Computed values

[RPBE//rev-vdW-DF2] ruthenium (0001) surface with adsorbed C6H6, lateral cell area: 1.02 nm² (remark: not checked against measurements): average adsorption energy per adsorbate at a coverage of 1.0 nm⁻² (negative if bound) = -0.64 eV, average adsorption energy per adsorbate at a coverage of 2.0 nm⁻² (negative if bound) = -0.37 eV, average adsorption energy per adsorbate at a coverage of 2.9 nm⁻² (negative if bound) = 0.19 eV
[RPBE//rev-vdW-DF2] rhodium (111) surface with adsorbed CH3, lateral cell area: 1.01 nm² (remark: a forced packing, past saturation): average adsorption energy per adsorbate at a coverage of 10.9 nm⁻² (negative if bound) = -0.82 eV, average adsorption energy per adsorbate at a coverage of 11.9 nm⁻² (negative if bound) = -0.63 eV
[rev-vdW-DF2] NO(ads) layer on hex-MoSi2(10-11) (Si-term.), lateral cell area: 1.07 nm² (remark: not checked against measurements; the surface itself rearranges; at best metastable in rev-vdW-DF2): average adsorption energy per adsorbate at a coverage of 4.7 nm⁻² (negative if bound) = -2.31 eV, average adsorption energy per adsorbate at a coverage of 6.6 nm⁻² (negative if bound) = -2.08 eV, average adsorption energy per adsorbate at a coverage of 7.5 nm⁻² (negative if bound) = -1.96 eV, average adsorption energy per adsorbate at a coverage of 9.4 nm⁻² (negative if bound) = -1.83 eV
[RPBE//rev-vdW-DF2] CH3 adlayer on the Si-terminated CoSi2(111) surface, lateral cell area: 1.12 nm² (remark: not checked against measurements; the surface itself rearranges; the thin slab's top layer has slid): average adsorption energy per adsorbate at a coverage of 8.1 nm⁻² (negative if bound) = -1.95 eV, average adsorption energy per adsorbate at a coverage of 9.0 nm⁻² (negative if bound) = -1.69 eV, average adsorption energy per adsorbate at a coverage of 9.9 nm⁻² (negative if bound) = -1.48 eV